{"formula": "hexagonal YCu2Zn3", "sg": "No. 191", "case": "Ti replacing Y (Ti_Y), 1/6 substitution", "xc": "optB88-vdW", "remark": "doubtful: it includes the strain energy of another functional's geometry", "substitution energy [eV]": 1.89}
{"formula": "triclinic AgCN4H4", "sg": "No. 2", "case": "Cd replacing Ag (Cd_Ag), 1/4 substitution", "xc": "r2SCAN+D3(BJ)", "substitution energy [eV]": 0.36}